First-principles data

## C on the Si site at the coincidence interface between B20 CoSi(001) and N-terminated TiN(111), one solute atom per 1.15 nm², matched at 6:15 surface cells, rotated by 0°, TiN strained by 1.5% and -2.4%
RPBE results
remark: not checked against measurements; an idealized interface, with no sites tried inside the TiN; the host has moments that may be an artifact; the interface was relaxed in a higher electronic state; the solute relaxes over 1 Å off that site
segregation energy at the most stable site, relative to a substitutional site in bulk CoSi (negative = favorable segregation): -1.78 eV

## gas-phase reaction TaO(NMe2)3 → Ta(O)H(NMe2)2 + MeN=CH2
PBE0-D3(BJ) results
remark: not checked against measurements
ΔH(298 K) of reaction: 196.0 kJ mol⁻¹
molar reaction entropy Δ_rS_m at 298 K and 1 bar: 177 J/(mol K)

## MeOH adsorbed on hydroxylated monoclinic ZrO2(-111), with 4.5 bridging OH per nm², coverage 0.75 per nm², intact
r2SCAN+rVV10 results
remark: not checked against measurements; a bond of the surface opens
E_ads (negative for stable adsorption): -1.35 eV

## Si(001)-2x1:H, reaction Ge2H6(g) + H* → GeH3* + GeH4(g) (exchange with a surface group; the molecule's Ge atom gives one of its own H atoms to the leaving group, and takes the surface's) at a surface Si atom, 2.36 nm² cell
HSE06-D3(BJ)//r2SCAN+rVV10 results
remark: not checked against measurements; a lower path may exist
activation barrier from the adsorbed state: 1.88 eV
ETS − E(separated reactants): 1.34 eV
Ea,rev (from adsorbed products): 1.84 eV
Ea,overall incl. desorption (largest energy increase from any state to a later one): 1.88 eV

## Ru(0001) with 6.0 Cl per nm² on its terrace, etch step *RuOCl2 + *Cl → RuOCl3(g) (the Ru is an adatom, and takes Cl from the terrace), 1.01 nm² cell
r2SCAN+rVV10 results
remark: not checked against measurements
ΔE to the adsorbed final state, prior to desorption: 0.16 eV
reaction energy to the most stable adsorbed product state found: -0.38 eV

## alpha-quartz silicon(IV) oxide (P3221), Sb_{Si}, charge +1, atom: O with 1 Si at 1.67 Å and 1 Sb at 1.85 Å, 1.9 Å from the defect
r2SCAN ΔSCF results
remark: such values missed their lab check
O 1s core-electron binding energy shift (ΔCEBE) relative to the pristine lattice: 1.46 eV
initial-state O 1s binding-energy shift with respect to the pristine crystal: 2.21 eV
final-state term of the O 1s CLS (referenced to the defect-free bulk): -0.75 eV

## H3PO4-assisted hydrolysis of the Si–N bond in the silicon nitride cluster model Si(NHSiH3)3-NH2 in aqueous solution, 3 further explicit waters, etchant at 1 mol/L, associative path
PBE0-D3(BJ)/SMD//B3LYP-D4 results
remark: this method missed its lab check
G(INT3, adduct) − G(separated reactants) at 25 °C: -2.5 kJ mol⁻¹
G_rel of the 4th TS (2 hydrogen transfers, 25 °C, zero at separated reactants): 0.4 kJ mol⁻¹
Gibbs free energy of the fourth intermediate (adduct) relative to the separated reactants at 25 °C: -0.4 kJ mol⁻¹
ΔG of TS5 (Si–O cleavage) vs. separated reactants at 25 °C: 27.6 kJ mol⁻¹
ΔG(INT5, adduct) at 25 °C relative to separated reactants: -17.9 kJ mol⁻¹
TS6 Gibbs energy vs. free reactants (Si-N bond rupture, 25 °C): 1.6 kJ mol⁻¹

## InGaZnO4 (amorphous, 6.9 surface OH per nm²), C atom (in C6H15O3Si; bonded to 2 H, O and C; C-O 1.44 Å, C-C 1.52 Å) of the adsorbed product of the step O-H* + Si(OEt)4 → O-Si(OEt)3* + EtOH, coverage 0.86 per nm²
HSE06 ΔSCF on r2SCAN+rVV10 geometries results
remark: not checked against measurements; one small patch, and a learned potential made the glass; the surface is metastable, as it has a lower form; the product may have lower forms
core-level C 1s binding-energy shift (relative to C bonded to 2 H, O and C in gaseous Si(OEt)4): -0.88 eV

## aqueous oxidation of the Si-Si bond of SiH3-SiH3 (a cluster model of silicon) by H2O2 with F⁻, 3 further explicit waters, etchant at 1 mol/L, its parts already together, an alternative to the lowest path found, multistep oxidation
PBE0-D3(BJ)/SMD//B3LYP-D4 results
remark: this method missed its lab check
Gibbs free energy of activation ΔG‡ at 25 °C for the greatest climb from the reactants or any previously reached minimum: 90.6 kJ mol⁻¹

## clean m-HfO2(001), C atom (bonded to H, N and C; one of 2 alike) of intact adsorbed pyridine, coverage 0.95 per nm²
r2SCAN ΔSCF on r2SCAN+rVV10 geometries results
remark: its lab check passed, but had no case like this; the surface is metastable, as it has a lower form; a bond of the surface opens
BE(C 1s) relative to E_vac of the surface prior to adsorption (single-line experimental calibration): 291.77 eV

## Si–Si bond oxidation in Si(SiH3)2(OH)-SiH3 (Si cluster model) by aqueous HO2⁻, 1 further explicit water, etchant at 1 mol/L, multistep oxidation
DLPNO-CCSD(T)/CBS//B3LYP-D4 plus ωB97M-V/SMD solvation results
remark: this method missed its lab check; the change with temperature is unreliable; with so few waters the separated reactants lie too high, so the etchant seems too reactive
lg(k/s⁻¹) per bond from Eyring theory at 80 °C and c(etchant) = 1 mol/L: 8.2

## monoclinic gallia, Pd_{Ga}, in its lowest form at each charge
HSE06 results
remark: not checked against measurements
(+1/0) donor level above the valence band: 2.41 eV
pressure coefficient of the (+1/0) transition level relative to the valence band maximum: 19 meV/GPa
pressure coefficient of the depth of the (+1/0) charge transition level below the conduction band edge: 27 meV/GPa

## LaNiBN (P4/nmm), r2SCAN structure
PBEsol + Boltzmann transport with a constant mean free path results
remark: the same calculation in r2SCAN missed its lab check
weak-field ordinary Hall coefficient at 295 K with the magnetic field along the a axis: -3.20 ×10⁻¹⁰ m³/C
ordinary Hall coefficient R0 in the low-field limit (T = 295 K, H ∥ c, negative for electrons): -0.131 ×10⁻¹⁰ m³/C
orientationally averaged weak-field ordinary Hall coefficient at 295 K: -2.17 ×10⁻¹⁰ m³/C

## wurtzite GaN (P63mc), Ti on Ga's site, charge 0, spin 1/2, about Cs symmetry, nucleus: N with 3 Ga at 1.93 to 1.94 Å and 1 Ti at 2.01 Å, 2.01 Å from the atom with the most spin, mean of 2 alike
DD-PBE0 on HSE06 geometries results
¹⁴N Fermi contact hyperfine constant: -3.42 MHz
nitrogen-14 anisotropic hyperfine parameter (A∥ − a)/2: 0.55 MHz
e²Qq/h (¹⁴N): -1.65 MHz
N↑ − N↓ in the atom's Voronoi cell: 0.013 electrons

## non-crystalline In2O3, In atom (bonded to 7 O; 3.60 Å from the defect) at an O vacancy holding one H (charge +1; as H on metal; the missing O was bonded to 3 In; nearest metals In at 1.9 Å, In at 2.0 Å, In at 2.9 Å, In at 3.6 Å and In at 3.7 Å)
r2SCAN results
remark: such values missed their lab check, which had only other elements; a learned potential made the glass
¹¹⁵In NQCC (C_Q): 126 MHz
η (EFG): 0.47

## an extra In atom in silicon-rich hydrogenated amorphous silicon nitride (SiN:H) with 13% H, charge +3, Fermi level at mid-gap, mean over cells' lowest sites
PBEsol on r2SCAN geometries results
remark: not checked against measurements; the glass is a bond-switching model
solution energy relative to bulk In: 4.35 eV
dissolution energy with respect to a free In atom: 1.63 eV

## reaction Rh(acac)(cod)* → Rh(cod)* + acac* on Rh(111) precovered with 5.1 H per nm², 1.57 nm² cell, acac: acetylacetonate, cod: 1,5-cyclooctadiene
harmonic transition-state theory on optB88-vdW//rev-vdW-DF2 results
remark: the same calculation in rev-vdW-DF2 missed its lab check on clean surfaces' barriers; DFT didn't follow the whole path; an earlier saddle may be higher; may be too fast, as any rise to the separated fragments isn't counted
log10(kf/s⁻¹) at 200 °C: 10.0
log10(kf/s⁻¹) at 300 °C: 10.7
log10(kf/s⁻¹) at 400 °C: 11.1
log10(sr) at 300 °C, with sr the reactive sticking coefficient without blocking by the layer: 0.0

## zirconium(III) nitride (ZrN) (Fm-3m), free-standing 0.61 nm diameter [110] nanowire, 8 atoms per repeat, as Zr4N4
PBEsol on rescaled r2SCAN geometries results
largest atomic moment, m_max: 0.33 μ_B
lowest site magnetic moment (largest moment taken as positive): -0.33 μ_B
sum of local magnetic moments per 8-atom cell: 0.00 μ_B

## fluorinated rutile GeO2(110), with 5.6 terminal F and 5.6 bridging F per nm², surface O atom (bonded to 3 Ge; 3.7 Å below the surface's top heavy atom; one of 6 alike)
PBEsol ΔSCF on r2SCAN+rVV10 geometries results
remark: its lab check passed, but had no case like this
O 1s photoelectron peak position on a vacuum-referenced binding-energy scale calibrated with one experimental line: 539.06 eV
O 1s chemical shift referenced to the substrate's own O 1s line: -0.14 eV

## a-Al2O3 with an OH site density of 7.2 sites/nm², inhibitor layer of iodoethane (bound by EtI + H* → C2H5* + HI), 1.11 nm² cell
optB88-vdW//r2SCAN+rVV10 results
remark: r2SCAN+rVV10 missed its lab check on layers' densities and losses; one patch of a glass that a learned potential made; the slab has a lower form
reaction energy per added molecule from 0 to 0.9 per nm²: 0.15 eV
reaction energy per added molecule from 0.9 to 1.8 per nm²: 0.27 eV
reaction energy per added molecule from 1.8 to 2.7 per nm²: 0.17 eV
reaction energy per added molecule from 2.7 to 3.6 per nm²: 0.24 eV

## MoP (P-6m2), free-standing 1.21 nm diameter [2-1-10] nanowire, 26 atoms per repeat, as Mo13P13
r2SCAN results
fraction of bulk bonds broken in the ideal cut (bond cutoff 2.94 Å): 19 %
proportion of under-coordinated atoms in the unrelaxed, as-cut geometry: 54 %

## bcc Mo Σ5 (310)[001] symmetrical tilt grain boundary with Sn impurity, substituting on the most compressed Mo site, one solute atom per 0.78 nm²
r2SCAN results
remark: this method missed its lab check
energy of the segregated solute minus that of the solute on a substitutional site in bulk Mo: 0.06 eV

## atomic H adlayer on Co/Si-terminated CoSi(100), 1.17 nm² cell
rev-vdW-DF2 results
remark: not checked against measurements
mean energy of formation per adsorbate from H2(g) at 0.9 per nm²: -0.22 eV
mean energy of formation per adsorbate from H2(g) at 7.7 per nm²: -0.26 eV
mean energy of formation per adsorbate from H2(g) at 10.2 per nm²: -0.26 eV
mean energy of formation per adsorbate from H2(g) at 12.8 per nm²: -0.22 eV
mean energy of formation per adsorbate from H2(g) at 15.4 per nm²: -0.17 eV
mean energy of formation per adsorbate from H2(g) at 17.9 per nm²: -0.15 eV

## pristine W(110), reaction MoO2(acac)2 → C10H13MoO6* + H* (by C-H scission; MoO2(acac)2 = bis(acetylacetonato)dioxomolybdenum), 1.48 nm² cell
optB88-vdW//r2SCAN+rVV10 results
remark: not checked against measurements; other bonds change too
ΔE, separated reactants → adsorbed products: -6.18 eV

## amorphous Ga-Zn oxide (Ga:Zn = 5:1), O atom (bonded to 3 Ga; to 4 Ga without the defect; 3.97 Å from the defect) at interstitial H (charge +1; as a hydroxyl; nearest metals Ga at 2.3 Å, Ga at 2.4 Å, Zn at 2.4 Å, Ga at 2.7 Å and Ga at 2.8 Å)
HSE06 on r2SCAN geometries results
remark: such values missed their lab check; a learned potential made the glass
¹⁷O quadrupole coupling C_Q (eQV_zz/h): 3.04 MHz

## the gas-phase reaction TaF5(C2H4) → TaF5 + C2H4
ωB97M-V//PBE0-D3(BJ) results
remark: not checked against measurements
reaction enthalpy for bond cleavage at 298 K: 41.9 kJ mol⁻¹
ΔGr at 298 K and 1 bar: 1 kJ mol⁻¹
ΔGr at 500 K and 1 bar: -28 kJ mol⁻¹
ΔGr at 700 K and 1 bar: -55 kJ mol⁻¹

## ordered In0.125Al0.875N (Cm), Ge_{In}, an ordered alloy, with the pure elements as reservoirs
HSE06 results
remark: not checked against measurements
defect formation energy at mid-gap: -1.43 eV
most stable charge state with the Fermi level at midgap: 1 e
defect formation energy at the valence band maximum (q = +1): -3.70 eV

## cobalt monoaluminide (CoAl) (Pm-3m), free-standing 0.42 nm diameter [111] nanowire, 6 atoms per repeat, as Al3Co3
PBEsol results
largest atomic moment, m_max: 1.04 μ_B
lowest site magnetic moment (largest moment taken as positive): -0.04 μ_B
sum of local magnetic moments per 6-atom cell: 3.00 μ_B

## pre-reactive complex for the oxidative addition reaction Ru(C6H6) + HI → RuH(C6H6)I in the gas phase, triplet
PBE0-D3(BJ)//ωB97X-D3(BJ) (ωB97X-V for some structures) results
remark: not checked against measurements
H − H(separated reactants) at 298 K: -80.3 kJ mol⁻¹

## Ta_Si in the surface plane of C54-TiSi2(111) (Si termination), axes a < b < c
rev-vdW-DF2 results
remark: the clean surface is partly reconstructed
height of the tantalum atom over the uppermost atoms of the pristine surface: 0.08 Å
Ta displacement from the ideal lattice site: 0.29 Å
nearest-neighbor Ta–Si distance: 2.48 Å
nearest-neighbor Ta–Ti distance: 2.57 Å
Ta Bader charge: 0.04 e
maximum host-atom displacement: 0.21 Å

## atomic Zn adsorbed on Ir(111)
detailed balance with unit sticking on optB88-vdW//rev-vdW-DF2 results
remark: the same calculation in rev-vdW-DF2 missed its lab check on binding energies
log₁₀ of the desorption rate coefficient in s⁻¹ at 200 °C: -3.4
log₁₀ of the desorption rate coefficient in s⁻¹ at 300 °C: -0.4
log₁₀ of the desorption rate coefficient in s⁻¹ at 400 °C: 1.7

## β-Si3N4(0001) with 6.0 OH and 6.0 NH per nm², ordered monolayer of the aminosilane C16H21NSi (O-H* + R-SiMe2(NMe2) → O-SiMe2R* + HNMe2, R = biphenyl-4-yl), 2 molecules per nm², 1 per cell
optB88-vdW on rev-vdW-DF2 geometries results
remark: this kind of calculation missed its lab check; such changes were mostly too negative
change in work function after coating, taken as the vacuum-level step with band bending neglected: -1.20 eV